We ran LAK on r2SCAN geometries on the O atom (of those within 4 Å) whose 1s level changes most at interstitial H (charge -1) in amorphous indium-gallium oxide (1:1 In:Ga) (remark: such values missed their lab check; a learned potential made the glass; some sites include a lasting rearrangement of the glass; most sites probably have a lower form) and found that its size of the quadrupole coupling C_Q of ¹⁷O (mean over 32 sites) is 3.88 MHz, its size of the quadrupole coupling C_Q of ¹⁷O (lowest of 32 sites) is 1.56 MHz, its size of the quadrupole coupling C_Q of ¹⁷O (highest of 32 sites) is 5.54 MHz, its scatter (1σ) of the size of the quadrupole coupling C_Q of ¹⁷O (over 32 sites) is 1.05 MHz, its size of the quadrupole coupling C_Q of ¹⁷O (mean over the 3 sites where it's bonded to 3 Ga) is 4.58 MHz and its size of the quadrupole coupling C_Q of ¹⁷O (mean over the 7 sites where it's bonded to 2 In and 1 Ga) is 3.89 MHz.
We ran r2SCAN+rVV10 on an unsupported 8-cation-layer HfO2 (112) slab cleaved from the tetragonal P42/nmc phase (indexed on a 3.6 × 3.6 × 5.2 Å cell, with 4 H2O taken up on each face per 36 Å² cell) (remark: not checked against measurements; it may have no barrier to the lower form; only metastable) and found that its surface stress along the cell's 5.04 Å edge (positive if tensile) is 1.26 N/m, its surface stress perpendicular to the cell's 5.04 Å edge (positive if tensile) is 0.66 N/m and its magnitude of the shear surface stress along the cell's 5.04 Å edge is 0.00 N/m.
When an oxygen vacancy defect adjacent to zirconium-site niobium (VO–NbZr) in m-zirconium oxide (charge -1, spin 1, on the O site with 4 Zr at a mean 2.21 Å, about C1 symmetry, nucleus: O with 2 Zr at 2.01 to 2.09 Å and 1 Nb at 2.14 Å, 2.14 Å from the atom with the most spin) is calculated with HSE06, the net p spin on the atom (in its PAW sphere) is 0.011 electrons.
We ran optB88-vdW on rev-vdW-DF2 geometries on an ordered monolayer of the alkyne C20H38 (R-C≡CH → RCC* + ½ H2, R = octadecyl) on clean Ni(111) (remark: this kind of calculation missed its lab check) and found that its packing density with the lowest energy per molecule (out of 3.85, 4.81 and 5.5) is 3.85 molecules/nm².